First-principles data

At the DFT (r2SCAN) level, Nowotny–Juza LiMgAs shows a heat of formation of -0.9 eV atom⁻¹.

At the HSE12 level, trigonal Pt$_{2}$PdAu$_{3}$ in P$\bar{3}$m1 shows a calculated band gap of 0.0 eV.

At the DFT (r2SCAN) level, tetragonal FePdNi in I4mm shows a mean density of states in a window of roughly ±0.2 eV centred on E$_{F}$ of 0.689 states/eV per atom, a Fermi-surface average of v$_{F}$ of 4.396 10⁵ m/s, a DOS spin polarization near E$_{F}$ of -57.40 %, a Hill-averaged shear modulus G$_{H}$ of 66.70 GPa, a VRH-averaged elastic modulus E of 178.9 GPa and an elastic modulus C$_{11}$ of 285.4 GPa.

At the rev-vdW-DF2 level, trigonal InAl$_{3}$P$_{3}$Sb in P3m1 shows a transverse sound velocity v$_{t}$ of the polycrystalline aggregate of 3.195 km s⁻¹ and a Θ$_{D}$ (elastic) of 365.4 K.

According to DFT (PBEsol), tetragonal Ti$_{2}$Ru$_{3}$ in I4/mmm has a lowest ω$_{opt}$(Γ) (< 0 if imaginary) of 82.75 cm-1.

At the r2SCAN+D3(BJ) level, TaZrS3Te in P3m1 (on the lattice of TaMoS3Te) shows a mean density of states in a window of roughly ±0.2 eV centred on E$_{F}$ of 0.789 states/eV per atom.

At the mBJ level, BaRhAsO6 in P312 (on the lattice of BaRhSbO6) shows a largest local magnetic moment (spin contribution) of 1.092 μB.

At the DFT (PBEsol) level, hexagonal Mg$_{4}$IrRhSn$_{2}$ in P$\bar{6}$m2 shows a lowest ω$_{opt}$(Γ) (< 0 if imaginary) of 66.40 cm-1.

At the DFT (r2SCAN) level, Ag2BeI2Br2 in Fmm2, #42 shows an avg. NN distance (Br) of 2.181 Å.

According to DFT (PBEsol), YLuZr in P3m1 has a B$_{0}$ of 56 GPa.

At the DFT (r2SCAN) level, rhombohedral KNaBa$_{2}$Br$_{6}$ in R3 shows a heat of formation of -2.3 eV atom⁻¹.

At the PET-OMat-S (machine-learned potential) level, rhombohedral BaCaCuGe in R3m shows an elastic modulus C$_{11}$ of 55.57 GPa, an elastic modulus C$_{12}$ of 5.04 GPa, an elastic modulus C$_{13}$ of 9.15 GPa, an elastic modulus C$_{33}$ of 28.33 GPa and an elastic modulus C$_{44}$ of -16.59 GPa.